First-principles data

Within PET-OMat-S (machine-learned potential), Cd substituting for Ag in chalcopyrite AgGaSe2 (space group I-42d) (1 in 8) is found to have a substitutional energy of -0.26 eV. Within r2SCAN, neutral V$_{\mathrm{Li}}$ (site 2 of 2) in rhombohedral NaLi$_{2}$InF$_{6}$ (space group R3) (40-atom cell) is found to have a computed largest gap near E$_{F}$ of 6.266 eV and a computed energy gap between occupied and unoccupied states of 0.000 eV. Within PET-OMAD-S (machine-learned potential), neutral N$_{\mathrm{C}}$ in orthorhombic Ti$_{3}$NbC$_{2}$N$_{2}$ (space group Cmmm) (32-atom cell, from the pure elements) is found to have a formation enthalpy of -1.70 eV. Within MS-PBEl, the (001) surface of TaNb2 (space group I4/mmm) (19.7 Å film) (remark: doubtful: it includes the strain energy of another functional's geometry) is found to have an E$_{surf}$ of 2.41 J/m². Within r2SCAN, the (001) monoclinic Cr$_{2}$Rh$_{5}$ surface (space group C2/c) (6.7 Å film) (remark: doubtful) is found to have a mean distance to the closest neighbouring atom of 2.545 Å, a z$_{max}$ − z$_{min}$ of the slab's atomic positions of 6.133 Å and a minimum distance between any two atoms of 2.503 Å. the (110) tetragonal Hf$_{3}$TaMn$_{4}$ surface (space group P4/mmm) (10.9 Å film) was studied in r2SCAN, where its electronic density of states near the Fermi level (within about 0.2 eV) equals 0.700 states/eV per atom, its DOS spin polarization near E$_{F}$ equals -50.95 % and its maximum local spin moment equals 3.382 μB. the (110) tetragonal RuPtNi$_{2}$Al$_{4}$ surface (space group P4mm) (6.4 Å film) was studied in HSE06, where its electron work function equals 4.82 eV. Within LDA, monoclinic La$_{3}$YO$_{6}$ (space group Cm) is found to have a m$_{e}$* of 1.20 mₑ. the (100) tetragonal Ba$_{2}$MgS$_{2}$I$_{2}$ surface (space group I4/mmm) (12.4 Å film) was studied in WC (remark: doubtful: it includes the strain energy of another functional's geometry), where its E$_{surf}$ equals 0.52 J/m². the (100) tetragonal Sr$_{2}$Pd$_{4}$As$_{3}$ surface (space group I-4m2) (8.5 Å film) was studied in HSE12s, where its computed E$_{g}$ equals 0.00 eV. Nb$_{\mathrm{Ta}}$ in cubic TaCoNiAl (space group F-43m) (1 in 8) was studied in PET-OMat-S (machine-learned potential), where its substitutional energy equals 0.17 eV. Within rVV10, trigonal Mg$_{2}$MnBr$_{6}$ (space group P-31m) is found to have an atomic volume of 26.9 Å³ per atom. Zn$_{\mathrm{Ni}}$ (site 1 of 4) in trigonal ScMn$_{3}$Ni$_{8}$ (space group P3m1) (1 in 24) was studied in optPBE-vdW, where its electronic density of states near the Fermi level (within about 0.4 eV) equals 0.916 states/eV per atom, its DOS spin polarization near E$_{F}$ equals -33.59 %, its net μ$_{spin}$ per cell equals 41.82 μB and its maximum local spin moment equals 3.635 μB. Within PBEsol, neutral v$_{\mathrm{Mg}}$ (6-fold site) in rhombohedral MgV$_{2}$O$_{4}$ (space group R3m) (28-atom cell, from the pure elements) is found to have a formation enthalpy of 2.67 eV. Within PBEsol, rhombohedral Ca$_{2}$RuAgO$_{6}$ (space group R3) is found to have a maximum local spin moment of 0.704 μB. Within HSE06, neutral V$_{\mathrm{Ni}}$ (5-fold site) in tetragonal Ca$_{2}$Ni$_{3}$GaGe$_{4}$ (space group P-4m2) (30-atom cell) is found to have an electronic density of states near the Fermi level (within about 0.4 eV) of 0.333 states/eV per atom.